IrCo2Al, (110)-cut slab, ≈7-Å-thick layer by DFT (LDA) -> DOS near EF (about ±0.2 eV) 1.374 states/eV per atom, spin polarization around the Fermi energy -10.43 %, maximum local spin moment 0.439 μB
Ti5ZnSb2 in I4/mcm, (101) surface, 9.2 Å film by DFT (LDA) -> DOS near EF (about ±0.2 eV) 1.240 states/eV per atom
Ca5Zn4Ge, (110)-cut slab, around 10 Å in thickness, indices relative to the ordered structure's axes by rev-vdW-DF2 -> DOS near EF (about ±0.2 eV) 0.763 states/eV per atom
FeIr3Zn2 in Cmmm, orthorhombic, (010) face, film 12.7 angstroms in thickness by DFT-PBEsol -> DOS near EF (about ±0.2 eV) 0.788 states/eV per atom, spin polarization around the Fermi energy 13.91 %, maximum local spin moment 2.979 μB
MoCo8 in I4/mmm, tetragonal by DFT-PBEsol -> DOS near EF (about ±0.2 eV) 1.255 states/eV per atom, spin polarization around the Fermi energy -52.68 %, isotropic shear modulus μ (Hill approximation) 122.3 GPa, VRH-averaged elastic modulus E 315.5 GPa, C11 443.7 GPa, C12 95.43 GPa
Ca5Pb3 in P63/mcm, hexagonal, (10-11) face, film 13.0 angstroms in thickness by vdW-DF3-opt2 -> DOS near EF (about ±0.2 eV) 0.466 states/eV per atom
BaIrGa2 in R-3m, rhombohedral, (10-10) face, film 12.3 angstroms in thickness by DFT-HSE06 -> DOS near EF (about ±0.2 eV) 0.419 states/eV per atom
Sc2IrO6 in P42/mnm, tetragonal, (001) face, film 14.0 angstroms in thickness by DFT-r2SCAN -> DOS near EF (about ±0.2 eV) 0.722 states/eV per atom
Y3Si in Pnma, (010) surface, 13.6 Å film by mBEEF -> DOS near EF (about ±0.2 eV) 1.031 states/eV per atom
Hf4SiP in P4/mcc, tetragonal, (101) face, film 4.0 angstroms in thickness by DFT-r2SCAN -> DOS near EF (about ±0.2 eV) 0.678 states/eV per atom
Ti5Nb in Amm2, orthorhombic, (010) face, film 6.5 angstroms in thickness by r²SCAN+D3(BJ)-ATM -> DOS near EF (about ±0.2 eV) 1.472 states/eV per atom
4H-elemental silver by r²SCAN+D3(BJ) -> DOS near EF (about ±0.2 eV) 0.262 states/eV per atom, average vF 14.28 10⁵ m/s